At the HSE06 on r²SCAN geometries level, an O atom (bonded to 2 In and 1 Ga; 3.21 Å from the defect) at interstitial H (charge +1; as a hydroxyl; nearest metals In at 2.7 Å, In at 2.8 Å, Zn at 2.9 Å, In at 3.2 Å and In at 3.6 Å) in low-density non-crystalline InGaZnO$_{4}$ (mass density 4.75 g/cm³) (remark: such values missed their lab check; a learned potential made the glass; includes a lasting rearrangement of the glass) shows a nuclear quadrupole coupling constant C_Q of ¹⁷O of 4.25 MHz.